Computed values

* a-SiO$_{2}$ slab with 4.1 surface OH per nm², AlCl3 adsorbed, 1.45 nm² supercell: r2SCAN+rVV10 (remark: one patch of a glass that a learned potential made; the reference surface relaxed to a lower form; the slab has a lower form) shortest distance from the molecule's Al to the surface's O 1.85 Å, shortest distance from the molecule's Cl to the surface's H 2.28 Å, elongation of the molecule's most stretched Al-Cl bond on adsorption 4 %, net Bader charge of the adsorbed molecule 0.02 e
* a-Al$_{2}$O$_{3}$ slab with 7.2 surface OH per nm², isopropoxodimethylaluminium adsorbed on a full inhibitor layer of acetylacetone (enol) (bound by Hacac + OH* → C5H7O2* + H2O; 3.6 per nm²), less one molecule per cell,, 1.11 nm² supercell: r2SCAN+rVV10 (remark: a better pose may have been missed; one patch of a glass that a learned potential made; the slab has a lower form) shortest distance from the molecule's Al to the surface's O 1.85 Å, height of the precursor's Al above the undisturbed layer's top heavy atom -2.0 Å, net Bader charge of the adsorbed molecule 0.03 e